Simulation summary

Formula	System	Functional	Computed E$_{g}$^dir [eV]
PbAt$_{2}$	two-dimensional crystal	DFT-HSE06	3.116